Simulation summary

Crystal	Case	Functional	Remark	Result
slab model of the monoclinic HfO2 (011) surface (P21/c, free-standing, 8 cation layers)	peroxo groups on both surfaces from 3 additional O per 37 Å² on each	r²SCAN+rVV10	not checked against measurements	layer-resolved ECoN, cation layer 7 from the higher-E_vac surface 7.1; layer-resolved ECoN, cation layer 8 from the higher-E_vac surface 7.4
isolated slab with 12 metal-atom layers built from bulk ferroelectric Pca21 Hf0.5Zr0.5O2 in the (011) orientation	polar axis: c, ordering: alternate Hf and Zr planes, cell area: 37 Å², adsorbed per face: 3 H2O/cell, positive-to-negative face transfer: 1 H⁺/cell	r²SCAN+rVV10	not checked against measurements	effective CN in cation plane 7, counted from the surface toward which the polarization points 6.8; effective CN in cation plane 8, counted from the surface toward which the polarization points 6.8; effective CN in cation plane 9, counted from the surface toward which the polarization points 6.8; effective CN in cation plane 10, counted from the surface toward which the polarization points 6.7; effective CN in cation plane 11, counted from the surface toward which the polarization points 6.7; effective CN in cation plane 12, counted from the surface toward which the polarization points 6.3